Calculated properties

ScAs in P6₃/mmc | r2SCAN | mass density: 4.80 g/cm^3 | energy relative to the most stable decomposition products: 26 meV/atom | cohesive energy Ec: 5.02 eV/atom | DOS at the Fermi level: 0.13 per eV per atom; vs expt.: ScAs (Fm-3m): cohesive energy = 4.9 eV per atom (heats of formation)
V₅Mn₂Ru in P4/mmm, (211) face | r2SCAN | surface energy: 2.85 J/m^2
K₄Bi₃SbO₁₂ in R3 | HSE06 | magnetic moment per atom: 0.00 μB per atom
Zr₅Si₄ in Pnma | r2SCAN | atomic volume: 18.5 Å³/atom
MnBe₂P₂ in Pnnm, H in an interstitial position (Hᵢ) | r2SCAN | binding energy (BE) of one additional H atom: -1.38 eV | effective volume of one added hydrogen atom: 2.8 Å³ | Δμ_tot of the cell upon incorporation of a single H atom: 0.22 Bohr magnetons
PtCOI₂ in C2/c | r2SCAN+rVV10 | atomic volume: 28.3 Å³/atom
RbCu2TaSe4 in I-4m2 | r2SCAN+rVV10 | compression modulus: 17 GPa
tau-MnAl in P4/mmm | r2SCAN | mass density: 4.90 g/cm^3 | energy relative to the most stable decomposition products: -66 meV/atom | cohesive energy Ec: 3.74 eV/atom | DOS at the Fermi level: 0.36 per eV per atom; vs expt.: MnAl (τ (L1_0), P4/mmm): density = 5.2 g/cm³
Li₂IrAl₂ in R-3m | r2SCAN | mass density: 6.03 g/cm^3 | cohesive energy Ec: 4.11 eV/atom | DOS at the Fermi level: 0.205 per eV per atom
Sc₅Te₄Se₄ in R3m | r2SCAN+rVV10 | formation energy: -1.59 eV/atom
Ca₂BiI in C2/c | r2SCAN | mass density: 4.88 g/cm^3 | energy relative to the most stable decomposition products: 8 meV/atom | cohesive energy Ec: 3.30 eV/atom
MgScZrTi₂N₅ in R3m | r2SCAN | rigidity modulus: 163 GPa | Young's modulus: 395 GPa
NaBC in P-6m2, (0001) face | r2SCAN | surface energy: 0.83 J/m^2
Cu₃GeS₄ in I-42m | r2SCAN | magnetic moment per atom: 0.00 μB per atom
Ti₃Ru₅B₂ in P4/mbm, (210) face | r2SCAN | surface energy: 2.69 J/m^2
K2NaYF6 in P21/c | r2SCAN+rVV10 | magnetic moment per atom: 0.00 μB per atom